Simulation summary

1. SiC (P-6m2): r²SCAN+rVV10 (remark: doubtful: it includes the strain energy of another functional's geometry) relative total energy (R3m phase taken as zero) 1459 meV atom⁻¹